First-principles data

| formula | case | functional | remark | result |
|---|---|---|---|---|
| Ir on Ta's site in amorphous TaB2 | mean over sites | r2SCAN | not checked against measurements; a learned potential made the glass; sites were chosen for an easy hop of the host's atom | Em (hop into adjacent Ta vacancy) 0.83 eV |
| Li_Ta in a-TaN | mean over sites | RPBE on r2SCAN geometries | not checked against measurements; a learned potential made the glass; some hops end in hardly any well; sites were chosen for an easy hop of the host's atom | Em (hop into adjacent Ta vacancy) 0.17 eV |
| Cu_Ta in a-Ta₃₉Al₁₄N₄₇ | mean over sites | PBEsol on r2SCAN geometries | not checked against measurements; a learned potential made the glass; sites were chosen for an easy hop of the host's atom | Em (hop into adjacent Ta vacancy) 0.33 eV |
| Al_Ta in a-Ta₅₀C₂₅N₂₅ | mean over sites | r2SCAN | not checked against measurements; a learned potential made the glass; some hops end in hardly any well; only 2 sites gave a value; sites were chosen for an easy hop of the host's atom | Em (hop into adjacent Ta vacancy) 0.16 eV; ΔQ relative to Ta self-diffusion (ΔEm − Eb, vacancy mechanism, Eb > 0 for attraction) -1.57 eV |
| Rh_Ta in a-TaC | mean over sites | RPBE on r2SCAN geometries | not checked against measurements; a learned potential made the glass; some hops don't start from their lowest state; sites were chosen for an easy hop of the host's atom | Em (hop into adjacent Ta vacancy) 0.64 eV |
| Ag_Ta in a-Ta₄N₅ | mean over sites | r2SCAN | not checked against measurements; a learned potential made the glass; only 1 site gave a value; sites were chosen for an easy hop of the host's atom | Em (hop into adjacent Ta vacancy) 1.34 eV |
| Pt_Ta in a-Ta₄N₅ | mean over sites | PBEsol on r2SCAN geometries | not checked against measurements; a learned potential made the glass; other atoms move most in some hops; some hops don't start from their lowest state; sites were chosen for an easy hop of the host's atom | Em (hop into adjacent Ta vacancy) 1.04 eV |
| Mo_Ta in a-TaN | mean over sites | r2SCAN | not checked against measurements; a learned potential made the glass; other atoms move most in some hops; some hops don't start from their lowest state; the electronic state varies in some hops; sites were chosen for an easy hop of the host's atom | Em (hop into adjacent Ta vacancy) 1.09 eV |
| Ge on Ta's site in amorphous Ta2N | mean over sites | r2SCAN | not checked against measurements; a learned potential made the glass; only 1 site gave a value; sites were chosen for an easy hop of the host's atom | Em (hop into adjacent Ta vacancy) 0.15 eV |
| Pd_Ta in a-Ta₂N | mean over sites | PBEsol on r2SCAN geometries | not checked against measurements; a learned potential made the glass; only 2 sites gave a value; sites were chosen for an easy hop of the host's atom | Em (hop into adjacent Ta vacancy) 0.25 eV |
| Zn on Ta's site in amorphous Ta4N5 | mean over sites | RPBE on r2SCAN geometries | not checked against measurements; a learned potential made the glass; only 1 site gave a value; sites were chosen for an easy hop of the host's atom | Em (hop into adjacent Ta vacancy) 0.37 eV; ΔQ relative to Ta self-diffusion (ΔEm − Eb, vacancy mechanism, Eb > 0 for attraction) -0.48 eV |
| Na_Ta in a-Ta₅₀N₃₂O₁₈ | mean over sites | r2SCAN | not checked against measurements; a learned potential made the glass; other atoms move most in some hops; some hops don't start from their lowest state; sites were chosen for an easy hop of the host's atom | Em (hop into adjacent Ta vacancy) 0.28 eV; ΔQ relative to Ta self-diffusion (ΔEm − Eb, vacancy mechanism, Eb > 0 for attraction) -1.65 eV |
| Ir on Ta's site in amorphous Ru37Ta37N26 | mean over sites | PBEsol on r2SCAN geometries | not checked against measurements; a learned potential made the glass; only 2 sites gave a value; sites were chosen for an easy hop of the host's atom | Em (hop into adjacent Ta vacancy) 0.65 eV |
| Zn_Ta in a-TaC | mean over sites | PBEsol on r2SCAN geometries | not checked against measurements; a learned potential made the glass; only 1 site gave a value; sites were chosen for an easy hop of the host's atom | Em (hop into adjacent Ta vacancy) 1.19 eV |
| Rh_Ta in a-Ta₄N₅ | mean over sites | RPBE on r2SCAN geometries | not checked against measurements; a learned potential made the glass; sites were chosen for an easy hop of the host's atom | Em (hop into adjacent Ta vacancy) 0.81 eV |
| Al_Ta in a-TaC | mean over sites | RPBE on r2SCAN geometries | not checked against measurements; a learned potential made the glass; some hops don't start from their lowest state; some hops end in hardly any well; sites were chosen for an easy hop of the host's atom | Em (hop into adjacent Ta vacancy) 0.25 eV |
| Al_Ta in a-Ta₅₀N₃₂O₁₈ | mean over sites | r2SCAN | not checked against measurements; a learned potential made the glass; other atoms move most in some hops; some hops don't start from their lowest state; sites were chosen for an easy hop of the host's atom | Em (hop into adjacent Ta vacancy) 0.81 eV; ΔQ relative to Ta self-diffusion (ΔEm − Eb, vacancy mechanism, Eb > 0 for attraction) -1.09 eV |
| Ir on Ta's site in amorphous Ru50Ta50 | mean over sites | r2SCAN | not checked against measurements; a learned potential made the glass; only 2 sites gave a value; sites were chosen for an easy hop of the host's atom | Em (hop into adjacent Ta vacancy) 1.71 eV |
| Ru_Ta in a-Ru₅₀Ta₅₀ | mean over sites | r2SCAN | not checked against measurements; a learned potential made the glass; only 2 sites gave a value; sites were chosen for an easy hop of the host's atom | Em (hop into adjacent Ta vacancy) 1.66 eV |
| Mo_Ta in a-Ru₃₇Ta₃₇N₂₆ | mean over sites | r2SCAN | not checked against measurements; a learned potential made the glass; only 2 sites gave a value; sites were chosen for an easy hop of the host's atom | Em (hop into adjacent Ta vacancy) 1.55 eV |
| Al_Ta in a-Ta₄N | mean over sites | RPBE on r2SCAN geometries | not checked against measurements; a learned potential made the glass; sites were chosen for an easy hop of the host's atom | Em (hop into adjacent Ta vacancy) 0.40 eV |
| Si on Ta's site in amorphous Ta50Si20N30 | mean over sites | PBEsol on r2SCAN geometries | not checked against measurements; a learned potential made the glass; some hops end in hardly any well; sites were chosen for an easy hop of the host's atom | Em (hop into adjacent Ta vacancy) 0.74 eV |
| Bi_Ta in a-TaN | mean over sites | PBEsol on r2SCAN geometries | not checked against measurements; a learned potential made the glass; some hops end in hardly any well; only 1 site gave a value; sites were chosen for an easy hop of the host's atom | Em (hop into adjacent Ta vacancy) 0.40 eV |
| Mo_Ta in a-Ta₅₀C₂₅N₂₅ | mean over sites | PBEsol on r2SCAN geometries | not checked against measurements; a learned potential made the glass; the electronic state varies in some hops; sites were chosen for an easy hop of the host's atom | Em (hop into adjacent Ta vacancy) 1.31 eV; ΔQ relative to Ta self-diffusion (ΔEm − Eb, vacancy mechanism, Eb > 0 for attraction) 0.17 eV |
| Ir_Ta in a-TaC | mean over sites | r2SCAN | not checked against measurements; a learned potential made the glass; some hops don't start from their lowest state; sites were chosen for an easy hop of the host's atom | Em (hop into adjacent Ta vacancy) 0.66 eV |
| W on Ta's site in amorphous TaN | mean over sites | PBEsol on r2SCAN geometries | not checked against measurements; a learned potential made the glass; some hops don't start from their lowest state; sites were chosen for an easy hop of the host's atom | Em (hop into adjacent Ta vacancy) 1.46 eV |
| Sb_Ta in a-TaN | mean over sites | PBEsol on r2SCAN geometries | not checked against measurements; a learned potential made the glass; some hops don't start from their lowest state; only 2 sites gave a value; sites were chosen for an easy hop of the host's atom | Em (hop into adjacent Ta vacancy) 0.31 eV |
| W_Ta in a-Ta₄N | mean over sites | r2SCAN | not checked against measurements; a learned potential made the glass; sites were chosen for an easy hop of the host's atom | Em (hop into adjacent Ta vacancy) 1.28 eV |
| P_Ta in a-TaN | mean over sites | RPBE on r2SCAN geometries | not checked against measurements; a learned potential made the glass; some hops don't start from their lowest state; sites were chosen for an easy hop of the host's atom | Em (hop into adjacent Ta vacancy) 0.58 eV |
| K on Ta's site in amorphous Ta4N5 | mean over sites | RPBE on r2SCAN geometries | not checked against measurements; a learned potential made the glass; only 1 site gave a value; sites were chosen for an easy hop of the host's atom | Em (hop into adjacent Ta vacancy) 2.93 eV |
| Pt_Ta in a-Ta₂N | mean over sites | RPBE on r2SCAN geometries | not checked against measurements; a learned potential made the glass; sites were chosen for an easy hop of the host's atom | Em (hop into adjacent Ta vacancy) 0.51 eV |
| W on Ta's site in amorphous Ta36Si14N50 | mean over sites | PBEsol on r2SCAN geometries | not checked against measurements; a learned potential made the glass; only 1 site gave a value; sites were chosen for an easy hop of the host's atom | Em (hop into adjacent Ta vacancy) 1.59 eV |